Calculated properties

According to DFT-r2SCAN, an H atom (neighbours Ga at 1.56 Å (which has 4 O); nearest O at 2.62 and 2.68 Å) at an O vacancy holding one H (charge -1; as H on metal; the missing O was bonded to 1 In and 3 Ga; nearest metals Ga at 2.0 Å, Ga at 2.2 Å, Ga at 2.5 Å, In at 2.5 Å and In at 2.9 Å) in amorphous InGaZnO4 (remark: such values missed their lab check, which had only other elements; a learned potential made the glass; metals trap two of the electrons, and in HSE06 such forms are almost never as stable as charge +1) has a quadrupolar coupling C_Q(²H) of 0.075 MHz and an EFG tensor asymmetry of 0.04.